r2SCAN+SOC gives Sr₂FeTaO₆ (space group No. 123) (under biaxial strain of +3% in the (001) plane) a density of states within about 0.2 eV of the Fermi energy of 0.103 states/eV per atom, a maximum atom-resolved spin moment of 4.108 μB and a maximum on-site orbital magnetic moment (absolute value) of 0.023 μB.

optB88-vdW predicts that NaInAs (space group No. 2) has a density of states within about 0.2 eV of the Fermi energy of 0.097 states/eV per atom.

PBEsol gives TaW7 (space group C2/m) (-1.6% uniaxial strain along [100]) a density of states within about 0.2 eV of the Fermi energy of 0.383 states/eV per atom, an E(ε) − E(0) of 4.523 meV per atom and a uniaxial normal stress (compression negative) of -5.946 GPa.

LDA gives CePt₂Zn₃ (space group No. 191) a density of states within about 0.2 eV of the Fermi energy of 1.487 states/eV per atom, a spin polarisation near the Fermi level of 49.62 % and a maximum atom-resolved spin moment of 0.440 μB.

r2SCAN gives Mg₂Ir₂Ga₃ (space group No. 12) (under biaxial strain of +2.4% in the (001) plane) a density of states within about 0.2 eV of the Fermi energy of 0.377 states/eV per atom and an average in-plane stress (σ_xx + σ_yy)/2 (tensile > 0) of 3.066 GPa.

LDA gives AlB₄NP₄ (space group No. 160) (10 GPa) a density of states within about 0.2 eV of the Fermi energy of 0.206 states/eV per atom.

PBEsol gives HfMgTi₂P₂ (space group No. 107) (remark: doubtful: the average over energy may be far from the value at the Fermi level itself, and can even change the other way) a density of states within about 0.2 eV of the Fermi energy of 0.922 states/eV per atom.

optB88-vdW gives CuInSn6 (space group R-3) a density of states within about 0.2 eV of the Fermi energy of 0.491 states/eV per atom.

rVV10 gives PdNb₂Se₆ (space group No. 12) a density of states within about 0.2 eV of the Fermi energy of 0.196 states/eV per atom.

TM gives Ti4Ir2Co (space group R-3m) a density of states within about 0.2 eV of the Fermi energy of 0.767 states/eV per atom, a spin polarisation near the Fermi level of 32.08 % and a maximum atom-resolved spin moment of 1.081 μB.

WC gives C54 TiGe2 (space group Fddd) (+0.5% biaxial strain in the (010) plane) a density of states within about 0.2 eV of the Fermi energy of 0.374 states/eV per atom.

MS1 gives Ti₅Mo₄Fe (space group No. 123) a density of states within about 0.2 eV of the Fermi energy of 1.325 states/eV per atom.